Calculated properties

We ran HSE06 on r²SCAN geometries on an In atom (with a share of the trapped electrons; neighbours O at 2.07, 2.10 and 2.19 Å; nearest metal In at 2.92 Å; 1.41 Å from the defect) at an O vacancy (charge 0; the missing O was bonded to 4 In; nearest metals In at 1.4 Å, In at 2.0 Å, In at 2.4 Å, In at 2.5 Å and Zn at 3.3 Å) in a-InZnO (In:Zn = 1:1) (remark: such values missed their lab check, which had only other elements; a learned potential made the glass) and found that its ¹¹⁵In NQCC (C_Q) is -220 MHz and its electric field gradient asymmetry parameter is 0.76.

When an interstitial cobalt impurity in amorphous hydrogenated silicon-rich nitride (SiN:H, 13% H) (charge state q = -1, lowest-energy site per supercell, averaged over supercells) is calculated with DFT (r2SCAN) (remark: the glass is a bond-switching model), the total magnetisation is 1 μB.

When a C atom (in C16H40N4Ta, which has no bond to the surface; bonded to N and 3 C) of reacted Ta(NtBu)(NEt2)3 (turned into C16H40N4Ta (with H from the slab, with no bond to the surface)) on β-Si3N4(0001) with 6.0 OH and 6.0 NH per nm² (coverage 0.67 per nm²) is calculated with PBEsol ΔSCF on r²SCAN+rVV10 geometries (remark: its lab check passed, but had no case like this; the surface is metastable, as it has a lower form; other products may be lower), the C 1s binding energy (referenced to the vacuum level of the adsorbate-free surface, calibrated to one measured line) is 292.04 eV.

When the Ir_Hf defect in HfO₂ (P4₂/nmc) is calculated with hybrid DFT (HSE06) (remark: spin-orbit coupling matters here, and is left out; less sure for a partly filled d or f shell; the host's gap may be too narrow), the charge-state transition level (3-/1-) referenced to the VBM is 3.72 eV and the charge-state transition level (3-/1-) under the CBM is 2.61 eV.

We ran r²SCAN+rVV10 on a shorted capacitor of wurtzite Zn0.67Mg0.33O (0001) between Zr(0001) electrodes (8 cation planes thick, ordered alloy with zigzag chains of the rarer cation, hcp Zr strained to fit the film, single domain) (remark: this method missed its lab check; an interface reacted; carriers spilled into the film in r2SCAN+rVV10, so barriers and fields reflect a pinned band edge, not the interface; includes any change in the interface's bonding) and found that its electron barrier change ΔΦ_n upon polarization switching (away from the electrode minus toward it) is -0.95 eV and its effective screening length of the electrodes is -0.048 Å.

When randomly distributed substitutional V on W sites in W (Im3̄m) (concentration of 6.0 per 100 host sites) is calculated with DFT (PBEsol), the g(E_F), electronic density of states per atom at the Fermi level is 0.43 states/(eV atom).

We ran r²SCAN+rVV10 on a free-standing (-111) film of 6 cation layers cut from monoclinic (P21/c) ZrO2 (bare, doped with 1 N for O and 1 F for O per 44 Å² cell, dopants in the outermost cation layer) (remark: not checked against measurements) and found that its nearest N–F separation is 4.12 Å and its mean bond-vector change far from the dopant atoms is 0.00 Å.

When a Ga atom (neighbours O at 1.86, 1.88 and 1.95 Å; nearest metal Zn at 2.93 Å; 1.71 Å from the defect) with the most spin in its sphere at an O vacancy with one H 2.1 Å away (charge 0; as H on metal; the missing O was bonded to 1 Ga and 3 Zn; the metals nearest to the vacant site are Ga at 1.7 Å, Zn at 2.1 Å, Zn at 2.4 Å, Zn at 2.4 Å and Zn at 3.3 Å) in a-GaZnO (Ga:Zn = 1:2) is calculated with DFT (r2SCAN) (remark: a learned potential made the glass; it may ionize in a larger cell; this form is never the stable one in HSE06), the atomic s spin population ρ_s in the PAW sphere is 0.141 electrons, the p-projected spin density integrated over the atomic PAW sphere is 0.096 electrons and the net spin of d character in the atom's projector augmented-wave sphere is 0.003 electrons.

When self-trapped holes (a peroxide at charge +2) in amorphous In-Ga oxide (In:Ga = 1:5) (on atoms within a few Å of an O site at the top of the valence band, originally bonded to Ga at 1.77 Å, Ga at 1.78 Å, Fermi level at the conduction band minimum, against the perfect film) is calculated with HISS (remark: a learned potential made the glass; not checked against measurements, and a related check on crystals missed; a single hole may be bound too weakly; one site in one model), the formation energy in charge state +1 is 2.81 eV.

When a surface Al atom (bonded to 6 O; 1.6 Å below the adsorbate-free surface's top heavy atom) beside reacted HF (split into F (on Al) and H (on O)) on α-Al₂O₃ with a hydroxylated (11̄02) facet carrying terminal OH at 4.1 nm⁻² and bridged OH at 4.1 nm⁻² (θ = 0.82 nm⁻²) is calculated with HSE06 ΔSCF on r²SCAN+rVV10 geometries (remark: its lab check passed, but had no case like this; its calibration, in a metal, may not carry over; other products may be lower), the Al 2p3/2 binding energy (referenced to the vacuum level of the adsorbate-free surface, calibrated to one measured line) is 79.16 eV.

When oxygen vacancy in amorphous indium–gallium oxide (In:Ga atomic ratio 1:2) (sample #4, 180 atoms) is calculated with DD-PBE0 + transition-state theory with r²SCAN prefactors (remark: a learned potential made the glass; not checked against measurements; corrected for the glass's own relaxation), the log D (base 10, D in cm²/s) for the +2 charge state at 100 °C is -21.6, the log D (base 10, D in cm²/s) for the +2 charge state at 200 °C is -17.1, the log D (base 10, D in cm²/s) for the +2 charge state at 300 °C is -14.2 and the log D (base 10, D in cm²/s) for the +2 charge state at 400 °C is -12.2.

When the (101̄5)[12̄10] symmetric tilt boundary in hexagonal close-packed Ru (pulled perpendicular to the grain boundary at 0 K, cross-sectional lattice fixed, 60 sites, minimum width 2.7 Å, boundaries spaced 12 Å, plane waves to 450 eV, strain counted from the clean bicrystal) is calculated with DFT (r2SCAN), the Ru–Ru separation of the most stretched neighbour pair at the critical strain (peak stress) is 3.78 Å, the radius of the largest void, to the nearest nucleus, at the highest stress is 2.3 Å and the largest shear offset between neighbouring atoms at the highest stress is 0.5 Å.

We ran r²SCAN+rVV10 on the etch step *Ir + *OH + HF(g) → *Ir-F + H2O(g) (HF turning OH into H2O; once the site has reacted with 1 HF) on clean IrO₂(110) surface (1.20 nm^2 surface supercell) (remark: the saddle covers only part of the step) and found that its iridium-fluorine distance in the transition-state geometry, for the bond that forms is 1.99 Å, its oxygen-hydrogen distance in the transition-state geometry, for the bond that forms is 1.01 Å, its F-H separation at the saddle point (bond broken in the reaction) is 1.71 Å, its O-Ir distance at the transition state, a bond that the reaction breaks, shorter of two is 2.20 Å, its r‡(O-Ir), longer of two cleaved bonds is 2.20 Å and its minimum possible magnitude of the TS imaginary frequency is 109 cm-1.

We ran hybrid DFT (HSE06) on oxygen vacancy (V_O) in the vicinity of the Al₂SiO₅/GaN(0001) interface (a-Al₂SiO₅/GaN(0001̄) N-face, interface 2, 1.1 Å into the a-Al₂SiO₅) (remark: one site in one model; a metastable level; a lower structure may be missing; this method missed its lab check) and found that its E(+2/+1) − E_V, with E_V of GaN is 3.07 eV.

When the transition state for the gas-phase protolysis reaction Ta(NH₂)₂Cl₃ + NH₃ → Ta(NH₂)₃Cl₂ + HCl (reaction path with spin multiplicity 1) is calculated with ωB97X-D3(BJ), the absolute value of the imaginary frequency is 454 cm-1 and the net Hirshfeld charge on the first reactant moiety is -0.06 e.

When the aqueous cleavage of the Ge-Ge bond of Ge(OH)2-Ge on an edge of a ten-atom cage cut from germanium and capped with H, as on a (100) face (a cluster model of germanium) by OH⁻ (3 added explicit waters, c(etchant) = 1 mol/L, along the associative path) is calculated with ωB97M-V/C-PCM//B3LYP-D4 (remark: this method missed its lab check), the Gibbs free energy of the reactant complex relative to the separated reactants at 25 °C is 5.9 kJ mol⁻¹, the ΔG‡(TS1) vs. separated reactants (Ge–O formation, 25 °C) is 36.7 kJ mol⁻¹, the free energy of intermediate 1 (adduct) at 25 °C with respect to the separated reactants is 16.3 kJ mol⁻¹, the Gibbs free energy of TS2 (Ge–Ge bond cleavage) relative to the separated reactants at 25 °C is 28.3 kJ mol⁻¹, the Gibbs energy of the 2nd intermediate with respect to the infinitely separated reactants at 25 °C (bond ruptured, new group attached to the centre) is 13.9 kJ mol⁻¹ and the free energy of the third activated complex (H transfer) relative to the sum of the individual reactant free energies at 25 °C is 65.8 kJ mol⁻¹.

We ran PBEsol + Kubo-Greenwood on W₆₀Si₁₅N₂₅ with an amorphous structure (simulated melt quench, clamped nuclei) (remark: the same calculation in r2SCAN missed its lab check on glasses; quenched so fast that a real film may be bonded otherwise; a learned potential made the glass) and found that its residual electrical resistivity is 183 μΩ cm.

When the transition state of H penetration into the stepped Rh(211) surface (9.9 atoms of H per nm² adsorbed (7 per cell), weakest-bound atom between its most favourable site at most 2.15 Å below the surface and its most favourable site 2.15–4.3 Å below, the others remaining on the surface) is calculated with rev-vdW-DF2, the lower of the two H vibrational frequencies perpendicular to the path (host atoms fixed) is 1534 cm-1 and the ν_⊥(H) (higher of two modes perpendicular to the path, fixed host) is 1569 cm-1.

We ran RPBE ΔSCF on r²SCAN+rVV10 geometries on a Ta atom (bonded to 4 N) of intact adsorbed Ta(NtBu)(NEt2)3 on clean NiSi(010) slab (Miller indices referred to the Pnma cell with b shortest) (θ = 0.44 nm⁻²) (remark: not checked against measurements; the thin slab distorts; the surface is metastable, as it has a lower form; less sure for a transition metal in a compound) and found that its core-level Ta 4f7/2 binding-energy shift (relative to Ta bonded to 4 N in gaseous Ta(NtBu)(NEt2)3, after adding the adsorbate-free surface's work function) is 0.22 eV.

When the reaction Co(tmeda)Cl2* → Co(tmeda)Cl* + Cl* on Si-terminated CoSi2(111) precovered with 8.1 Cl per nm² (1.49 nm² cell, tmeda: tetramethylethylenediamine) is calculated with harmonic transition-state theory on r²SCAN+rVV10//rev-vdW-DF2 (remark: the same calculation in rev-vdW-DF2 missed its lab check on clean surfaces' barriers; the surface itself rearranges; the barrier may be far too high, as the path may not begin at the reactant's lowest pose; only an estimate, as no saddle converged; may be too fast, as any rise to the separated fragments isn't counted), the log10(k_1/s⁻¹), forward step, T = 200 °C is -10.1, the log10(k_1/s⁻¹), forward step, T = 300 °C is -6.2 and the log10(k_1/s⁻¹), forward step, T = 400 °C is -3.4.

We ran binary-encounter-Bethe (BEB) theory on G0W0 levels//ωB97X-D3(BJ) on gaseous GaCl(OiPr) (name: chloro(isopropoxo)gallium) (remark: not checked against measurements) and found that its electron-impact ionization rate constant (Maxwellian EEDF, T_e = 2 eV) is 3.8e-16 m³/s, its electron-impact ionization rate constant (Maxwellian EEDF, T_e = 3 eV) is 3.2e-15 m³/s, its electron-impact ionization rate constant (Maxwellian EEDF, T_e = 5 eV) is 2.1e-14 m³/s and its electron-impact ionization rate constant (Maxwellian EEDF, T_e = 10 eV) is 1.1e-13 m³/s.

When (0001) cleavage of Sc (P6₃/mmc) (interlayer spacing 2.59 Å at the cleavage plane) is calculated with DFT (r2SCAN) (remark: a lower, probably false magnetic state was set aside), the rigid-body separation energy E_sep at a crack opening of 0.15 Å is 0.037 J/m2, the rigid-body separation energy E_sep at a crack opening of 0.3 Å is 0.128 J/m2, the rigid-body separation energy E_sep at a crack opening of 0.45 Å is 0.247 J/m2, the rigid-body separation energy E_sep at a crack opening of 0.6 Å is 0.385 J/m2, the rigid-body separation energy E_sep at a crack opening of 0.8 Å is 0.599 J/m2 and the rigid-body separation energy E_sep at a crack opening of 0.95 Å is 0.770 J/m2.

When AlH(CH₃)₂* dissociating to Al(CH₃)₂* + H* on Al/Sc-terminated Al₃Sc(111) at 2.5 Me-amd/nm² (2.03 nm² cell, Me-amd: N,N'-dimethylacetamidinate) is calculated with harmonic transition-state theory on rev-vdW-DF2 (remark: this method missed its lab check on clean surfaces' barriers), the log10(k_1/s⁻¹), forward step, T = 200 °C is 12.6, the log10(k_1/s⁻¹), forward step, T = 300 °C is 12.7, the log10(k_1/s⁻¹), forward step, T = 400 °C is 12.7, the lg(k_rev/s⁻¹) at 300 °C, site-normalised, unit coverages is 10.1 and the log10(reaction probability per collision from the gas) at 300 °C, site blocking by the layer ignored is 0.0.

We ran RPBE on interstitial C at the coincidence interface of Si-terminated CoSi2(111) with β-Si3N4(0001) (1 solute per 0.49 nm², 4:1 surface unit cell match, twist angle 0°, Si₃N₄ strain -1.2% and -1.2%) (remark: not checked against measurements; an idealized interface, with no sites tried inside the Si3N4; it's nearly two separate defects in one place; depends on the coverage, as the cell is narrow) and found that its segregation energy from its most stable form, which pushes one Co off its site into an interstice, in bulk CoSi2 (negative if bound) (most stable site) is -0.92 eV.

We ran r²SCAN-D4//rev-vdW-DF2 on solid Lu(C15H26NSi)(C4H14NSi2)2 (C15H26NSi has SMILES Cc1c(C)c(C)[c-]([Si](C)(C)N2CCCC2)c1C, C4H14NSi2 has SMILES C[SiH](C)[N-][SiH](C)C) (molecular crystal, space group P21/c, 4 formula units per primitive cell) (remark: the same calculation in rev-vdW-DF2 missed its lab check on differences between like compounds) and found that its static-lattice sublimation energy is 145.0 kJ mol⁻¹, its heat of sublimation at 298 K (approximated as static energy − 2RT) is 140.1 kJ mol⁻¹ and its D4 dispersion correction to the static sublimation energy is 105.9 kJ mol⁻¹.

When the Cu_Si defect in sinoite (Si₂N₂O) (μ_tot(q = +1) = 4 μB, μ_tot(q = 0) = 3 μB) is calculated with HISS (remark: such values missed their lab check), the vertical emission energy for radiative electron capture at charge state +1 is 5.39 eV, the vertical photoionization energy for electron emission from charge state 0 is 7.33 eV, the E_em for hole capture at q = 0 (vertical, if radiative) is 0.10 eV and the Franck-Condon photoionization energy for hole release from charge +1 is 2.04 eV.

When an O atom (bonded to 1 In and 2 Ga; 3.74 Å from the defect) at interstitial H (charge -1; as H on metal; nearest metals Zn at 1.7 Å, In at 2.0 Å, Ga at 3.0 Å, In at 3.3 Å and Zn at 3.4 Å) in amorphous In-Ga-Zn oxide (In:Ga:Zn = 3:2:1) is calculated with DFT (r2SCAN) (remark: such values missed their lab check; a learned potential made the glass; usually not the lowest form at this charge; includes a lasting rearrangement of the glass), the nuclear quadrupole coupling constant C_Q of ¹⁷O is 4.03 MHz and the electric field gradient asymmetry parameter is 0.56.

When a Zn atom (bonded to 5 O; to 4 O without the defect; 3.44 Å from the defect) at interstitial H (charge -1; as H on metal; nearest metals Ga at 1.6 Å, In at 1.9 Å, Zn at 2.7 Å, Zn at 3.0 Å and Ga at 3.2 Å) in amorphous mixed oxide of indium, gallium and zinc in the atomic proportions 2:1:3 is calculated with HSE06 on r²SCAN geometries (remark: such values missed their lab check; a learned potential made the glass; usually not the lowest form at this charge), the ⁶⁷Zn NQCC (C_Q) is 14.0 MHz.

When the Y_Ge defect in hexagonal GeO₂ (charge +2, spin 3/2, about C1 symmetry, nucleus: O with 1 Ge at 1.82 Å and 1 Y at 2.39 Å, 2.9 Å from the atom with the most spin) is calculated with DD-PBE0 on HSE06 geometries (remark: a lower, rearranged state exists; a state with opposed spins is lower; the ground state is unsure), the isotropic hyperfine interaction with the oxygen-17 nucleus is -20.1 MHz, the electron–nuclear dipolar coupling constant T for ¹⁷O (A∥ = A_iso + 2T) is -45.8 MHz, the ¹⁷O NQCC is -14.5 MHz and the spin-up minus spin-down electron count in the atom's Voronoi cell is 0.950 electrons.

When gaseous Cr(C8H13O3)3 (C8H13O3 has SMILES CC([O-])=CC(=O)OC(C)(C)C) (from the crystal with space group P21/c, 4 formula units per primitive cell, hypothetical packing copied from the Fe analogue) is calculated with r²SCAN on geometries relaxed in each spin, the relative energy of S = 1/2, referenced to S = 3/2 is 109 kJ mol⁻¹.

We ran HSE06//r²SCAN+rVV10 on initially bare diamond(100), with symmetric dimers (2×1), after adsorbing 15.8 Cl per nm² (1.01 nm² cell) (remark: a rebuilt layer, which a real surface needn't reach; r2SCAN+rVV10 missed its lab check on level shifts; r2SCAN+rVV10's magnetism here may be an artefact) and found that its ΔE_vac vs. the unmodified surface (referenced to the potential deep in the slab) is 0.30 eV.

When the second intermediate in the aqueous cleavage of the Si-N bond of SiF3-N(SiH3)2 (a cluster model of silicon nitride) by HF2⁻ (no further explicit waters, etchant at 1 mol/L, associative path; at this point: adduct) is calculated with ωB97M-V/SMD//B3LYP-D4, the Si-N WBO (bond to leaving group) is 0.38, the intrinsic atomic orbital (IAO) charge on the Si center is 1.99 e and the IAO charge on the leaving N is -1.10 e.